According to r2SCAN+rVV10, the reaction NH* → N* + H* (decomposition of an adsorbed fragment; the group's H moves to a surface Ge atom that is bonded to its site) bridging neighbouring atoms of two dimers in one row (Ge and Ge) on otherwise clean Ge(001)-2×1 (2.56 nm² cell) (remark: the surface rearranged as it relaxed) has a length of the new H-Ge bond in the product of 1.54 Å.
According to RPBE, C diffusion along the Σ9 (114)[1-10] STGB in bcc Mo (remark: the same calculation in r2SCAN missed its lab check) has a segregation energy from its most stable site in bulk Mo (negative if bound) of -2.50 eV.
At the HSE06 on r2SCAN geometries level, a Zn atom (bonded to 5 O at 1.99 to 2.25 Å) in amorphous Ga-Zn oxide (Ga:Zn = 1:5) (defect-free, quenched sample 3) (remark: such values missed their lab check; a learned potential made the glass) shows a quadrupole coupling C_Q of ⁶⁷Zn of 25.3 MHz.
According to r2SCAN + T-matrix and Boltzmann transport, B in an interstitial position (B(i)) in zinc-blende AlP (charge +1, defect conc. 1E20 cm-3, w/o free-carrier scattering) (remark: this method missed its lab check on dopants that give free carriers; the defect's scattering is probably a little low) has a lattice thermal conductivity at 300 K (with only the defect's force-constant change, as if it had no mass) of 48.7 W/(m K).
According to G0W0@ωB97X-D3(BJ)//ωB97X-D3(BJ), gaseous RuOCl2 (name: dichlorooxoruthenium) (remark: not checked against measurements; a ground state's spin is unsure) has a binding energy of occupied level 1 (counted from the highest, with levels of like energy grouped) of 10.1 eV, a binding energy of occupied level 2 (counted from the highest, with levels of like energy grouped) of 10.3 eV, a binding energy of occupied level 3 (counted from the highest, with levels of like energy grouped) of 11.9 eV, a binding energy of occupied level 4 (counted from the highest, with levels of like energy grouped) of 12.5 eV, a binding energy of occupied level 5 (counted from the highest, with levels of like energy grouped) of 13.1 eV and a binding energy of occupied level 6 (counted from the highest, with levels of like energy grouped) of 13.1 eV.
According to HISS, an As dangling bond (backed by two Ga and one As) with added NH2 near the interface of Al2O3 on As-terminated GaAs(001) (1.2 Å inside GaAs from interface 2, where its bottom As-terminated (001) surface meets Al2O3) (remark: one site in one model; shallow levels aren't counted; a lower structure may be missing; the passivant also bonds to other atoms) has a stable charge with the Fermi level at the VBM of GaAs of 0.00 e and a stable charge with the Fermi level at the CBM of GaAs of -2 e.
At the r²SCAN level, Pt at a substitutional site (Pt(C)) in C in Fd-3m (charge state +2) (remark: such values missed their lab check; one k-point can split like atoms by about 0.3 eV) shows an initial-state C 1s binding-energy shift from the perfect crystal (mean over 4 atoms 1.9 Å from the defect's centre) of 2.26 eV and an initial-state C 1s binding-energy shift from the perfect crystal (mean over 11 atoms 2.6 Å from the defect's centre) of 1.80 eV.
According to r2SCAN with HSE06 band edges, Cr on Y's site in rhombohedral YOF in R-3m (remark: the carriers may be the host's own; a charge may not be stable; this method missed its lab check) has a highest stable charge of 3 e.
At the PBEsol ΔSCF on r2SCAN+rVV10 geometries level, an O atom (in C12H9Co2O6; bonded to C, and to Ru of the surface; O-C 1.24 Å, O-surface Ru 2.19 Å; one of 2 alike) of reacted dicobalt hexacarbonyl tert-butylacetylene (split into C12H9Co2O6 (on O and Ru) and H (on Ru)) on Ru(0001)-(2×2) with 0.25 ML of O in hcp sites (0.57 nm⁻² coverage) (remark: its lab check passed, but had no case like this; other products may be lower) shows a core-level O 1s binding energy (from the Fermi level, calibrated to one measured line) of 531.02 eV.
At the LAK on r2SCAN geometries level, an O atom (bonded to 2 In and 2 Zn; 3.45 Å from the defect) at an O vacancy holding one H (charge +1; as H on metal; the missing O was bonded to 1 In and 3 Zn; nearest metals In at 1.8 Å, Zn at 2.1 Å, Zn at 2.3 Å, Zn at 3.1 Å and Zn at 3.3 Å) in amorphous In-Zn mixed oxide with a molar In-to-Zn ratio of 1:1 (remark: such values missed their lab check; a learned potential made the glass; includes a lasting rearrangement of the glass) shows a quadrupole coupling C_Q of ¹⁷O of 2.57 MHz.
At the HSE06 level, Be on Ga's site next to Ca on Ga's site in wurtzite GaN in P63mc (charge -1, spin 1/2, about C1 symmetry, nucleus: N with 1 Be at 1.79 Å and 3 Ga at 1.94 to 1.95 Å, 2.65 Å from the atom with the most spin) shows an isotropic ¹⁴N hyperfine coupling a of 15.5 MHz, an axial ¹⁴N hyperfine coupling b (A∥ = a + 2b) of 4.79 MHz, a quadrupole coupling eQVzz/h of ¹⁴N of -0.79 MHz, a field-gradient asymmetry η of 0.50, a net spin on the atom (in its Voronoi cell) of 0.090 electrons and a net s spin on the atom (in its PAW sphere) of 0.006 electrons.
According to HISS, a Si dangling bond (backed by two Si and one Ge, a centre of the Pb family) near the interface of SiO2 on strained Si0.75Ge0.25(001), lattice-matched in-plane to Si (0.9 Å into the Si0.75Ge0.25 from interface 1, total charge +1, reaction: Si-H → H in one of that atom's back bonds) (remark: one path at one site in one model; a carrier stays in the bands, so the reacting atoms have another charge; the same calculation in HSE06 missed its lab check) has a forward barrier of 1.83 eV, a reverse barrier of 0.07 eV and a reaction energy (final less initial state) of 1.76 eV.